Q: What does HSE06 ΔSCF on r²SCAN+rVV10 geometries give for a surface Cu atom (bonded to O, and to Cl of the adsorbate; 0.7 Å below the adsorbate-free surface's top heavy atom; one of 3 alike) beside the adsorbed product of the step HfCl4 → HfCl3* + Cl* on bare (111) face of Cu₂O (surface concentration Γ = 0.81 nm⁻²) (remark: its lab check passed, but had no case like this; another termination may be more stable; the surface is metastable, as it has a lower form; the product may have lower forms; less sure, as electrons probably drifted into a level that the hole pulls down; less sure for a transition metal in a compound)?
A: The EB(Cu 2p3/2) − EB(substrate Cu 2p3/2) is -0.10 eV.

Q: What does RPBE ΔSCF on r²SCAN+rVV10 geometries give for a Cu atom (in C10H14CuO4; bonded to O and C, and to 3 Mo of the surface) of the adsorbed product of the step Cu(acac)2 → Cu(acac)* + acac* on adsorbate-free Mo(110) (surface concentration Γ = 0.89 nm⁻²) (remark: not checked against measurements; the product may have lower forms; less sure for a transition metal in a compound)?
A: The core-level Cu 2p3/2 binding-energy shift (relative to Cu bonded to 2 O and 2 C in gaseous Cu(hfac)(vtms), after adding the adsorbate-free surface's work function) is -2.42 eV.